DFT results

We ran ωB97X-D3(BJ) on the HfHCl₃ + SiH₄ → HfH₂Cl₂ + SiH₃Cl ligand-exchange transition state in the gas phase (on the singlet surface) and found that its length of the breaking Hf–Cl bond is 2.57 Å, its Mayer bond order of the scissile hafnium–chlorine bond is 0.51, its length of the breaking Si–H bond is 1.67 Å, its Mayer bond order of the scissile silicon–hydrogen bond is 0.49, its r_Hf–H (forming bond) is 1.95 Å and its Mayer bond order of the developing hafnium–hydrogen bond is 0.43.